Calculated properties

- ZrGe in F-43m: SCAN formation energy 0.2 eV per atom
- Cs$_2$Pb$_2$O$_3$ in R-3m: DFT-HSE06 formation energy -1.2 eV per atom
- BaPt3Ag2 in P6/mmm: vdW-DF2 formation energy -0.6 eV per atom
- W4Si7Ge in Imm2: BLYP (remark: doubtful: it includes the strain energy of another functional's geometry) formation energy 0.1 eV per atom
- TiV$_3$C$_4$ in Pmm2: DFT-HSE06 formation energy -0.1 eV per atom
- Ga2Al4N3As3 in Cm: DFT-PBEsol formation energy -0.5 eV per atom
- PbWO$_3$ in Pm-3m: TPSS formation energy -1.6 eV per atom
- cinnabar (HgS): RPA@r2SCAN (remark: doubtful: it includes the strain energy of another functional's geometry) formation energy -0.3 eV per atom [experiment: formation enthalpy -58.2 kJ/mol (298 K, red form)]
- Ba$_2$SrAg in P4/mmm: DFT-PBEsol formation energy -0.1 eV per atom
- TiCuZnCd in Pmmm: DFT-HSE06 formation energy 0.0 eV per atom
- ScAuAg$_2$ in P4mm: DFT-HSE06 formation energy -0.4 eV per atom
- ZrNi6Si4 in P-6m2: DFT-PBEsol formation energy -0.8 eV per atom